{"compound": "Cl-exchanged α-quartz SiO2(0001) (9.7 geminal silanols per nm², 6.3 OH→Cl exchanges per nm²)", "system": "one impact of a neutral 25 eV Ar atom, θ = 0°, aim point 0.1 Å from the topmost Si atom, impact parameters 1.97 Å to Cl at 2.7 Å above the top and 1.32 Å to H at 1.7 Å above the top, T = 0 K, depth positive below the host's topmost atom and negative above", "method": "r2SCAN molecular dynamics", "remark": "one trajectory, not a mean", "nearest-neighbor distance of the projectile at t = 1.2 fs [angstrom]": 3.69, "nearest-neighbor distance of the projectile at t = 7.1 fs [angstrom]": 3.16, "nearest-neighbor distance of the projectile at t = 13 fs [angstrom]": 2.69, "nearest-neighbor distance of the projectile at t = 19 fs [angstrom]": 2.34, "nearest-neighbor distance of the projectile at t = 25.1 fs [angstrom]": 2.13, "nearest-neighbor distance of the projectile at t = 31.4 fs [angstrom]": 2.07}